With r2SCAN+rVV10, we obtain for P2 S6 Zn2 (C2, #5) a calculated electronic band gap of an unsupported layer of 2.96 eV.